DFT results

P on Si's site with added H near the interface of SiO2 on Si0.75Ge0.25(001) strained to Si (z = 3.5 Å into Si0.75Ge0.25, with z = 0 at interface 1) was studied in HSE06 (remark: one site in one model; the passivant doesn't stay bonded at the defect), where its total spin moment in charge state 0 equals 0.00 Bohr magnetons.

Ir on Ti's site in tetragonal SrTiO3 (I4/mcm) (net spin 3 μB at charge +2 and 2 μB at charge +1) was studied in HISS (remark: depends on the cell's size; may include a distortion of the host itself; such values missed their lab check), where its emission linewidth at 0 K for electron capture by the +2 charge state equals 0.58 eV.

Within r2SCAN, substitutional Cl on the O site in amorphous In-Zn-O (In:Zn = 1:5) (site-averaged, Fermi level at the conduction band minimum (n-type limit), ½Cl2 and ½O2 references) (remark: a learned potential made the glass; not checked against measurements; the sites that gave a value needn't be typical; some sites trap no further electrons; some of its traps are shallow in r2SCAN, and may ionise in a larger cell) is found to have a defect formation energy, q = -1 of 3.47 eV.

Within r2SCAN, an O atom (bonded to 2 In and 2 Zn; 2.85 Å from the defect) at an O vacancy holding one H (charge +1; as H on metal; the missing O was bonded to 5 Zn; nearest metals Zn at 1.9 Å, Zn at 2.0 Å, Zn at 2.1 Å, Zn at 2.4 Å and Zn at 2.5 Å) in amorphous indium zinc oxide with an atomic In:Zn ratio of 1:2 (remark: such values missed their lab check; a learned potential made the glass) is found to have a nuclear quadrupole coupling constant C_Q of ¹⁷O of -1.72 MHz and an EFG tensor asymmetry of 0.77.